GGA-PBEsol gives cadmium manganese telluride (CdMnTe2) (No. 65) (ε_biax = -2% in the (100) plane) a magnetic moment of 0.01 μB per atom.

r²SCAN predicts that AgCoMnO4 (Pnma) has a magnetic moment of 0.14 μB per atom.